{"compound": "a parallel bilayer of GaSe-type AlSe on HfSe2 in AbC BccB stacking", "system": "sites lettered from the bottom, anions in capitals, strained to a common lattice", "method": "r2SCAN+rVV10", "remark": "not checked against measurements", "energy relative to AbC AbbA stacking [meV per unit cell]": 11.12, "vdW gap d_vdW (atomic plane to atomic plane) [angstrom]": 3.318, "potential step ΔV (upper minus lower vacuum) [mV]": 30.5, "ω_shear (rigid layers) [cm-1]": 11.6, "interlayer breathing frequency ω_LB in the rigid-layer model [cm-1]": 28.1, "transferred electron density Δn (bottom layer → top layer) [×10¹² cm⁻²]": -0.74}